Ba₃B₂S₆ [No. 15] | DFT-r2SCAN | incompressibility: 34 GPa
Nb₂Ru₃Zn [No. 164] | DFT-r2SCAN | incompressibility: 244 GPa
Co(SO₄)F [No. 2] | r2SCAN+rVV10 | incompressibility: 56 GPa
Ni2ZnB [C2/m] | DFT-r2SCAN | incompressibility: 193 GPa